r²SCAN+rVV10 run on atomic Cl adsorbed on bare α-Al2O3(0001), coverage 0.73 per nm² (remark: the gap nearly closes, so it's sensitive to the cell and method) finished: shortest bond from adsorbate Cl to surface Al = 2.13 Å